Compound & Case & Theory & Remark & Result \\
\hline
SiF3–CH3 + H3O⁺(aq) (Si–C acid hydrolysis, low-k OSG cluster model) & 1 further explicit water, etchant at 1 mol/L, an alternative to the lowest path found, direct path with no adduct & PBE0-D3(BJ)/SMD//B3LYP-D4 & this method missed its lab check; a structure keeps a stray imaginary mode; with so few waters the separated reactants lie too high, so the etchant seems too reactive & ΔG‡ at 25 °C (maximum rise in G from the reactants or any prior minimum) 202.1 kJ mol⁻¹ \\
aqueous cleavage of the Si-Si bond of Si(OSiH3)2(SiH3)-SiH3 (a cluster model of silicon under its native oxide) by water & associative mechanism in pure water, 3 extra explicit H2O, alternative to the lowest-energy path found & LC-ωPBE-D3(BJ)/SMD//B3LYP-D4 & this method missed its lab check & ΔG‡ at 25 °C (maximum rise in G from the reactants or any prior minimum) 105.5 kJ mol⁻¹ \\
attack of HF(aq) that breaks the Si–N bond of Si(NH2)2F-NHSiH3 (a cluster representing silicon nitride) & no further explicit waters, etchant at 1 mol/L, associative path & ωB97M-V/SMD//B3LYP-D4 & this method missed its lab check; probably overstates the barrier, as another protonated group would leave first; ωB97M-V's Si-N barriers are far below those from measured etch rates & Gibbs free energy of activation ΔG‡ at 25 °C for the greatest climb from the reactants or any previously reached minimum (whether or not on the path) 126.1 kJ mol⁻¹; log10 k (Eyring, per bond, k in s⁻¹, 25 °C, 1 M etchant) -9.3; Eyring log(k2/M⁻¹ s⁻¹) per bond at 25 °C and infinite dilution 4.2 \\
aqueous Ti-O scission with H3PO4 as the etching species (Ti(OH)3-OTi(OH)3 cluster for TiO2) & 3 additional explicit waters, etchant concentration 1 mol L⁻¹, via initial coordination of the entering ligand to the metal, not the lowest route located & LC-ωPBE-D3(BJ)/SMD//B3LYP-D4 & this method missed its lab check; the metal has fewer neighbors than in many solids, so may react far more easily than its film; the metal may hold too few waters; ωB97M-V's barriers on metals are below measured ones; forms with a further bridge, which can be much lower, were left out & ΔG‡ at 25 °C (maximum rise in G from the reactants or any prior minimum) 44.7 kJ mol⁻¹ \\
Ga-O bond-breaking step in the aqueous HF etching of In, Ga, Zn or Sn oxide (e.g. IGZO or ITO, modeled by the Ga(OH)2(H2O)-OIn(OH)2(H2O) cluster) & 3 extra explicit H2O, [etchant] = 1 M, incoming ligand coordinates to the metal first & r2SCAN-D4/SMD//B3LYP-D4 & this method missed its lab check; the metal has fewer neighbors than in many solids, so may react far more easily than its film; the metal may hold too few waters; ωB97M-V's barriers on metals are below measured ones; forms with a further bridge, which can be much lower, were left out & ΔG‡ at 25 °C (maximum rise in G from the reactants or any prior minimum) 29.9 kJ mol⁻¹; log10 k (Eyring, per bond, k in s⁻¹, 25 °C, 1 M etchant) 7.6 \\
NH3-assisted Ge-Si hydrolysis step in aqueous etching of SiGe (modeled by the Ge(SiH3)(OH)2-SiH3 cluster) & plus 3 explicit H2O, etchant conc. 1 M, proceeding directly with no adduct on a path other than the lowest found & PBE0-D3(BJ)/SMD//B3LYP-D4 & this method missed its lab check; ωB97M-V's barriers for Ge and SiGe are far above those from measured etch rates & ΔG‡ at 25 °C (maximum rise in G from the reactants or any prior minimum) 103.3 kJ mol⁻¹ \\
the aqueous cleavage of the Si-C bond of Si(OH)2F-CH3 (a cluster model of a low-k organosilicate) by water & 3 further explicit waters, in pure water, an alternative to the lowest path found, associative path & ωB97M-V/SMD//B3LYP-D4 & this method missed its lab check & ΔG‡ at 25 °C (maximum rise in G from the reactants or any prior minimum) 186.7 kJ mol⁻¹ \\
In-N bond breaking by acid hydrolysis (H3O⁺, aqueous) in the In(OH)2(H2O)-NHIn(OH)2(H2O) cluster model of InN & 3 more waters included explicitly, 1 mol dm⁻³ etchant, proceeds by hydrolysis & PBE0-D3(BJ)/SMD//B3LYP-D4 & this method missed its lab check; the metal has fewer neighbors than in many solids, so may react far more easily than its film; the metal may hold too few waters; ωB97M-V's barriers on metals are below measured ones; forms with a further bridge, which can be much lower, were left out & ΔG‡ at 25 °C (maximum rise in G from the reactants or any prior minimum) 71.8 kJ mol⁻¹; log10 k (Eyring, per bond, k in s⁻¹, 25 °C, 1 M etchant) 0.2 \\
the aqueous cleavage of the Ge-Ge bond of Ge(GeH3)2(OH)-GeH3 (a cluster model of germanium) by water & 3 further explicit waters, in pure water, direct path with no adduct & ωB97M-V/C-PCM//B3LYP-D4 & this method missed its lab check; rough, as its top isn't a saddle; ωB97M-V's barriers for Ge and SiGe are far above those from measured etch rates & ΔG‡ at 25 °C (maximum rise in G from the reactants or any prior minimum) 156.5 kJ mol⁻¹; log10 k (Eyring, per bond, k in s⁻¹, 25 °C, pure water) -14.6 \\
aqueous cleavage of the Si-Si bond of SiH3-SiH3 (a cluster model of silicon) by acid hydrolysis with H3O⁺ & 3 extra explicit H2O, [etchant] = 1 M, direct route, no adduct & LC-ωPBE-D3(BJ)/SMD//B3LYP-D4 & this method missed its lab check; probably too high, as the hydronium must stay beside the bond & ΔG‡ at 25 °C (maximum rise in G from the reactants or any prior minimum) 180.9 kJ mol⁻¹; log10 k (Eyring, per bond, k in s⁻¹, 25 °C, 1 M etchant) -18.9 \\
aqueous cleavage of the Si-O bond of Si(OH)F2-OH by OH⁻ & 3 additional explicit waters, etchant concentration 1 mol/L, associative mechanism, alternative to the lowest-energy path located & r2SCAN-D4/SMD//B3LYP-D4 & this method missed its lab check & ΔG‡ at 25 °C (maximum rise in G from the reactants or any prior minimum) 63.5 kJ mol⁻¹ \\
aqueous Si-O scission with NH3 as the etching species (Si(OSiH3)F2-OSiH3 cluster for SiO2) & explicit solvation by 3 further H2O, 1 mol dm⁻³ etchant, by an associative mechanism & ωB97M-V/SMD//B3LYP-D4 & this method missed its lab check & Gibbs free energy of activation ΔG‡ at 25 °C for the greatest climb from the reactants or any previously reached minimum (whether or not on the path) 65.1 kJ mol⁻¹; log10 k (Eyring, per bond, k in s⁻¹, 25 °C, 1 M etchant) 1.4; Eyring log(k2/M⁻¹ s⁻¹) per bond at 25 °C and infinite dilution 4.2 \\
H3PO4-promoted Si–O hydrolysis in water of Si(CH3)3-OSiH3 (a cluster model of low-k organosilicate glass) & 3 extra explicit H2O, [etchant] = 1 M, direct route, no adduct & ωB97M-V/SMD//B3LYP-D4 & this method missed its lab check & ΔG‡ at 25 °C (maximum rise in G from the reactants or any prior minimum) 99.6 kJ mol⁻¹; log10 k (Eyring, per bond, k in s⁻¹, 25 °C, 1 M etchant) -4.7; Eyring log(k2/M⁻¹ s⁻¹) per bond at 25 °C and infinite dilution -4.7 \\
the aqueous cleavage of the Si-Br bond of SiH2(SiH3)-Br (a cluster model of silicon after a halogen's etch) by water & 3 further explicit waters, in pure water, associative path & r2SCAN-D4/SMD//B3LYP-D4 & this method missed its lab check; rough, as its top isn't a saddle & ΔG‡ at 25 °C (maximum rise in G from the reactants or any prior minimum) 24.1 kJ mol⁻¹; log10 k (Eyring, per bond, k in s⁻¹, 25 °C, pure water) 8.6 \\
H2SO4-facilitated splitting of the B(OH)2-OSi(OH)3 cluster (borosilicate glass model) at its B-O linkage by a water molecule in aqueous medium & 3 additional explicit water molecules, 1 M preassociated etchant, associative pathway & ωB97M-V/C-PCM//B3LYP-D4 & this method missed its lab check & ΔG‡ at 25 °C (maximum rise in G from the reactants or any prior minimum) 64.8 kJ mol⁻¹; base-10 logarithm of the per-bond Eyring rate in s⁻¹ at 25 °C and a pre-associated etchant concentration of 1 mol L⁻¹ 1.4 \\
the aqueous cleavage of the Si-F bond of Si(OH)3-F by water & 3 further explicit waters, in pure water, associative path & DLPNO-CCSD(T)/CBS//B3LYP-D4 plus ωB97M-V/SMD solvation & this method missed its lab check & ΔG‡ at 25 °C (maximum rise in G from the reactants or any prior minimum) 88.1 kJ mol⁻¹; log10 k (Eyring, per bond, k in s⁻¹, 25 °C, pure water) -2.6 \\